Formula, Symmetry, Functional, L*, a* (CIELAB colour), b* value, Chroma (C*_ab)
La3Ni7Zn2, R-3m, r²SCAN, 79, 3, 1, 3
hexagonal Ba2Ga3Zn6, P-62m, r²SCAN, 80, 2, 7, 8